formula  symmetry  functional  atomic volume [Å3/atom]
LaY₅Mg₆ intermetallic  Cmmm, #65  r2SCAN  28.3